{"compound": "bare Co(0001)", "system": "surface Co atom (bonded to 9 Co, and to C and O of the adsorbate; 0.1 Å above the adsorbate-free surface's top heavy atom) beside the adsorbed product of the step OMe* → H2C=O* + H* (earlier: OMe is adsorbed alone), coverage 1.19 per nm²", "method": "PBEsol ΔSCF on r2SCAN+rVV10 geometries", "remark": "its calibration, in a metal, may not carry over; the product may have lower forms; about the mean of a spin-split line", "Co 2p3/2 BE (vs. E_F, one-point calibration to experiment) [eV]": 778.32}